Computed values

Task: estimate the r2SCAN+rVV10//rev-vdW-DF2 result for the reaction AlCl2* + CuCl* → AlCl3* + Cu* on Al/Cu-terminated η2-CuAl(001) (axes b < c < a) (remark: this method puts whole depositions too far uphill).
Answer: reaction energy at infinite separation of the adsorbed species 0.16 eV

Task: estimate the rev-vdW-DF2 result for the reaction CH3NCCH* → CH3N* + CHC* on Sc/Si-terminated ScSi(010) (axes c < a < b) (remark: not checked against measurements).
Answer: reaction energy at infinite separation of the adsorbed species 0.88 eV

Q: What does optB88-vdW//rev-vdW-DF2 give for HCOOH(ads) → COOH(ads) + H(ads) on Ru(10-15) at an O precoverage of 8.9 nm⁻² (in-plane cell area 1.35 nm²) (remark: not checked against measurements; the search may have missed a lower arrangement of the layer)?
A: The reaction energy at infinite separation of the adsorbed species is 0.43 eV.

Q: What does RPBE//r2SCAN+rVV10 give for the reaction O-H* + O-Mn(C5H5)* → (O)2Mn* + CpH (later ligand exchange; following O-H* + MnCp2 → O-Mn(C5H5)* + CpH; the grafted Mn is bonded to one O and one OH of the surface) on amorphous SiO2 with 4.1 OH per nm² (1.45 nm² cell) (remark: not checked against measurements; one patch of a glass that a learned potential made)?
A: The reaction energy with products at infinite separation is 0.29 eV, the reaction energy ΔE before by-product desorption, products adsorbed is 0.05 eV and the desorption energy of the gaseous product is 0.23 eV.

Task: estimate the rev-vdW-DF2//r2SCAN+rVV10 result for the etch step (*N)3SiF + FNO(g) → (*N)2SiF2 + *N(NO) (FNO breaking the Si-N back bond) on amorphous Si3N4 with surface concentrations [F] = 4.3 nm⁻² and [NH] = 4.3 nm⁻² (cleavage of the 1.77 Å bond of the Si initially coordinated by F at 1.58 Å and N at 1.73, 1.77 and 1.80 Å, cell area 1.16 nm²) (remark: not checked against measurements; its edge-sharing tetrahedra may be unusually reactive; one patch of a glass that a learned potential made; one site of one small amorphous model; the surface is metastable, as it has a lower form).
Answer: E(product) − E(separated reactants) -0.97 eV

Task: estimate the r2SCAN on r2SCAN+rVV10 geometries result for the reaction Se-Se + H2 → Se-H + H-Se of one molecule with one Se-Se bond in a-GeSe2 (representative 2.34 Å Se–Se bond, attacked Se with 1 Se + 1 Ge neighbours, leaving Se with 1 Se + 1 Ge at 102° to the bond) (remark: the same calculation in r2SCAN+rVV10 missed its lab check on reaction energies; a learned potential made the glass).
Answer: ΔEr with respect to the isolated gas molecule and the empty glass host (exothermic if < 0) 0.22 eV

Q: What does rev-vdW-DF2//r2SCAN+rVV10 give for the reaction SbH3(g) → SbH2* + H* (dissociative adsorption) at two neighbouring atoms of a step's edge (bare Si and bare Si) on otherwise H-terminated Si(001)-(2×1) with nonrebonded SB steps (A = 4.73 nm² per surface cell) (remark: not checked against measurements)?
A: The energy of the product relative to the separated reactants is -2.68 eV.

Q: What does optB88-vdW//rev-vdW-DF2 give for the reaction Al(CH3)3* + RhCl(CO)2* → Al(CH3)3Cl* + Rh(CO)2* on Rh(100) (remark: this method puts whole depositions too far uphill)?
A: The reaction energy at infinite separation of the adsorbed species is 0.72 eV.